Q: What does r2SCAN+rVV10 give for the band of the Si-O stretch of OH bonded to Si (mixed with the bend of OH bonded to Si; motion of the slab's own bonds; 5 modes per cell) at the reacting site before the step O-SiMe3* + AlMe3 → O-AlMe2* + SiMe4 (earlier: SiMe3(NMe2) binds at O-H and loses NMe2 as HNMe2) on (101) surface of α-cristobalite SiO$_2$ with 4.9 Q³ silanols/nm² (cell area 1.6 nm²) (remark: such values missed their lab check in r2SCAN+rVV10)?
A: The ω$_{harm}$ (intensity-weighted mean) is 920 1/cm and the harmonic frequency of the deuterated isotopologue (D replacing H) is 902 1/cm.